TASK run on Br5ClCs2Pb (I4mm, tetragonal) (remark: doubtful) finished: directionally averaged hole effective mass (harmonic mean) = 1.602 m_0
LDA run on Ge2O5Zn3 (Cm, monoclinic) finished: directionally averaged hole effective mass (harmonic mean) = 2.137 m_0
PBEsol run on Ag2BGaO4 (I-4, tetragonal) (remark: doubtful) finished: directionally averaged hole effective mass (harmonic mean) = 2.936 m_0
vdW-DF3-opt2 run on In3GaAlP5 (R3m) finished: directionally averaged hole effective mass (harmonic mean) = 0.164 m_0
PBEsol+D3(BJ) run on Cd4S3Te (Pmn21) finished: directionally averaged hole effective mass (harmonic mean) = 0.307 m_0
r²SCAN+D3(BJ) run on radium aluminum indium bromide RaAlInBr6 (R3, rhombohedral) (remark: doubtful) finished: directionally averaged hole effective mass (harmonic mean) = 2.167 m_0
r²SCAN run on strontium tin telluride SrSn5Te6 (C2/m, monoclinic) finished: directionally averaged hole effective mass (harmonic mean) = 0.101 m_0
LAK run on CaCuFTe (P4/nmm, tetragonal) finished: directionally averaged hole effective mass (harmonic mean) = 0.576 m_0
LDA run on Cd2ZrO4 (Pbam) (remark: doubtful) finished: directionally averaged hole effective mass (harmonic mean) = 1.200 m_0
mTASK run on Br4I2InRb2Sc (P-1, triclinic) finished: directionally averaged hole effective mass (harmonic mean) = 0.764 m_0
PBEsol run on Br2CaH4O2 (C2/m, monoclinic) finished: directionally averaged hole effective mass (harmonic mean) = 1.541 m_0
revTPSS run on Cd3SSeTe (Imm2, orthorhombic) finished: directionally averaged hole effective mass (harmonic mean) = 0.205 m_0